TaVPd2Al2 in P-4m2 by DFT-PBEsol -> Voigt–Reuss–Hill shear modulus 59.93 GPa, Young's modulus (Voigt–Reuss–Hill average) 159.3 GPa, c11 245.2 GPa, c12 96.25 GPa, c13 124.7 GPa, c33 217.7 GPa
Cd4SSeTe2 in I-42m by PET-MAD-S 1.6 (machine-learned potential) -> Voigt–Reuss–Hill shear modulus 13.45 GPa, Young's modulus (Voigt–Reuss–Hill average) 36.62 GPa, c11 54.15 GPa, c12 38.80 GPa, c13 38.83 GPa, c33 55.54 GPa
Cd2MgSTe2 in I-4m2 by PET-OMAD-S+D3(BJ) (machine-learned potential) -> Voigt–Reuss–Hill shear modulus 11.52 GPa, Young's modulus (Voigt–Reuss–Hill average) 31.97 GPa, c11 71.13 GPa, c12 28.69 GPa, c13 42.54 GPa, c33 57.70 GPa
Sc2SiGeO7 in Cm by MACE-MPA-0 (machine-learned potential) -> Voigt–Reuss–Hill shear modulus 59.85 GPa, Young's modulus (Voigt–Reuss–Hill average) 158.2 GPa, ω_max(Γ) of the simulation cell 1013 cm⁻¹, Poisson's ratio (Voigt–Reuss–Hill average) 0.322, v_L (polycrystal) 7.852 km/s, transverse wave speed c_T in a polycrystalline solid 4.022 km/s
Rh3Cd in P63/mmc by PET-MAD-S 1.6 (machine-learned potential) -> Voigt–Reuss–Hill shear modulus 21.94 GPa, Young's modulus (Voigt–Reuss–Hill average) 63.29 GPa, c11 202.9 GPa, c12 197.3 GPa, c13 130.1 GPa, c33 332.8 GPa
YRhBC in P4/nmm by PET-OMat-S (machine-learned potential) -> Voigt–Reuss–Hill shear modulus 61.95 GPa, Young's modulus (Voigt–Reuss–Hill average) 165.1 GPa, c11 232.4 GPa, c12 126.7 GPa, c13 118.0 GPa, c33 292.0 GPa
CuBSSe in I212121 by PET-OMat-S (machine-learned potential) -> Voigt–Reuss–Hill shear modulus 54.73 GPa, Young's modulus (Voigt–Reuss–Hill average) 138.6 GPa, Poisson's ratio (Voigt–Reuss–Hill average) 0.266, v_L (polycrystal) 5.903 km/s, transverse wave speed c_T in a polycrystalline solid 3.332 km/s, θ_D from the mean sound velocity 441.5 K
ordered Ba0.25Sr0.75Cl2 in Pm-3m by PET-MAD-S 1.6 (machine-learned potential) -> Voigt–Reuss–Hill shear modulus 14.05 GPa, Young's modulus (Voigt–Reuss–Hill average) 37.43 GPa, ω_max(Γ) of the simulation cell 214.2 cm⁻¹, mixing energy relative to SrCl2 and BaCl2 in the Fm-3m structure 5.494 meV/atom, Poisson's ratio (Voigt–Reuss–Hill average) 0.332, v_L (polycrystal) 4.173 km/s
CsNa2LaI6 in R3 by PET-OMat-S (machine-learned potential) -> Voigt–Reuss–Hill shear modulus 3.56 GPa, Young's modulus (Voigt–Reuss–Hill average) 9.49 GPa, c11 14.57 GPa, c12 7.71 GPa, c13 6.43 GPa, c33 14.62 GPa
Cs2K2OAt2 in I4/mmm by PET-MAD-S 1.6+D3(BJ) (machine-learned potential) -> Voigt–Reuss–Hill shear modulus 5.36 GPa, Young's modulus (Voigt–Reuss–Hill average) 13.65 GPa, c11 16.21 GPa, c12 9.65 GPa, c13 4.26 GPa, c33 21.38 GPa
discandium trisulfide (Sc2S3) in C2/c by DFT-r2SCAN -> Voigt–Reuss–Hill shear modulus 43.65 GPa, Young's modulus (Voigt–Reuss–Hill average) 107.1 GPa, Poisson's ratio (Voigt–Reuss–Hill average) 0.227, v_L (polycrystal) 6.532 km/s, transverse wave speed c_T in a polycrystalline solid 3.880 km/s
Mg2SnSiO6 in R3 by PET-OMAD-S (machine-learned potential) -> Voigt–Reuss–Hill shear modulus 96.55 GPa, Young's modulus (Voigt–Reuss–Hill average) 242.1 GPa, ω_max(Γ) of the simulation cell 690.3 cm⁻¹, mixing energy relative to MgSiO3 and MgSnO3 in the R-3 structure 31.48 meV/atom, Poisson's ratio (Voigt–Reuss–Hill average) 0.254, v_L (polycrystal) 7.782 km/s